First-principles data

At the r2SCAN level, Pt7Pd3 in C2/m shows a d ln μ/d ln V of the magnetic moment μ of 9.03 and a bulk modulus (K) of 242 GPa.